crystal & space group & method & shear modulus [GPa] & Young's modulus [GPa] & Poisson ratio & density [g/cm³] & hydrostatic bulk modulus [GPa] & universal anisotropy index & experiment \\
\hline
TaV4W & F-43m & r2SCAN meta-GGA & 94.7 & 250 & 0.32 & 10.9 & 233 & 0.00 & - \\
trigonal LaPdCrO$_6$ & P$\bar{3}$1c, No. 163 & r2SCAN meta-GGA & 47.8 & 130 & 0.36 & 5.67 & 145 & 1.2 & - \\
triclinic C$_{18}$H$_{28}$N$_4$O$_8$ & P$\bar{1}$, No. 2 & r²SCAN+rVV10 & 6.8 & 16.9 & 0.25 & 1.40 & 9.5 & 12 & - \\
V2MnIr3 & Cmmm & r2SCAN meta-GGA & 136 & 345 & 0.27 & 14.8 & 251 & 0.71 & - \\
Ba4PtAs & I4/mcm & r2SCAN meta-GGA & 9.3 & 24.8 & 0.34 & 5.70 & 25.1 & 3.0 & - \\
hexagonal WO$_3$ & P6$_3$cm, No. 185 & r2SCAN meta-GGA & 56.6 & 147 & 0.30 & 6.37 & 123 & 0.08 & WO3 (P21/c): density 7.16 g/cm³ (crystalline, approximate), bulk modulus 27 GPa \\
orthorhombic TiP$_2$Se$_6$ & Fdd2, No. 43 & r²SCAN+rVV10 & 5.9 & 15.4 & 0.30 & 3.86 & 12.3 & 9.3 & - \\
Sc2CuSn6 & Cmmm & r2SCAN meta-GGA & 37.2 & 94.7 & 0.27 & 6.95 & 69.7 & 0.19 & - \\
orthorhombic Ag$_4$AuF$_5$ & Immm, No. 71 & r2SCAN meta-GGA & 11.5 & 32.7 & 0.42 & 7.69 & 53.6 & 8.1 & - \\
Ag2PdCr2S6 & C2/m & r2SCAN meta-GGA & 15.4 & 41.4 & 0.34 & 4.57 & 26.9 & 28 & - \\
rhombohedral Ca$_3$Pt$_7$Ga$_2$ & R$\bar{3}$m, No. 166 & r2SCAN meta-GGA & 62.0 & 162 & 0.31 & 12.3 & 143 & 0.38 & - \\
monoclinic Ni$_3$VO$_4$(AsO$_4$) & C2/m, No. 12 & r²SCAN+U & 73.3 & 189 & 0.29 & 5.18 & 147 & 0.03 & - \\
tetragonal ZrRh$_4$Zn$_2$Sn & P4/mmm, No. 123 & r2SCAN meta-GGA & 66.2 & 178 & 0.34 & 10.3 & 191 & 1.5 & - \\
cubic BaSrAuP & F$\bar{4}$3m, No. 216 & r²SCAN+rVV10 & 25.9 & 65.7 & 0.27 & 6.70 & 47.2 & 0.57 & - \\
tetragonal Pt$_4$GeSi & P4/mmm, No. 123 & r2SCAN meta-GGA & 66.7 & 181 & 0.36 & 15.2 & 206 & 1.3 & - \\
La2MgIn5 & I4/mmm & r2SCAN meta-GGA & 36.3 & 88.7 & 0.22 & 6.77 & 53.3 & 0.09 & - \\
NiPdAl2 & P4/mmm & r2SCAN meta-GGA & 71.0 & 187 & 0.32 & 7.01 & 174 & 1.5 & - \\
rhombohedral Mn$_3$CrS$_6$ & R$\bar{3}$, No. 148 & r2SCAN meta-GGA & 26.9 & 70.5 & 0.31 & 3.72 & 61.5 & 0.90 & - \\
ZrV2B2 & I4/mmm & r2SCAN meta-GGA & 135 & 336 & 0.24 & 6.13 & 217 & 1.5 & - \\
ZrMoB2 & Amm2 & r2SCAN meta-GGA & 179 & 430 & 0.20 & 7.40 & 238 & 0.17 & - \\
BiMgTi(PO4)3 & R3c & r2SCAN meta-GGA & 60.6 & 153 & 0.26 & 4.22 & 101 & 0.32 & - \\
La2NiRu3 & R-3m & r2SCAN meta-GGA & 27.6 & 77.8 & 0.41 & 9.73 & 139 & 1.1 & - \\
tetragonal TaNb$_4$Zn & P4/mmm, No. 123 & r2SCAN meta-GGA & 47.7 & 131 & 0.37 & 9.87 & 172 & 0.38 & - \\
orthorhombic V$_6$Mo$_5$Si & Immm, No. 71 & r2SCAN meta-GGA & 84.7 & 226 & 0.34 & 8.00 & 230 & 0.18 & - \\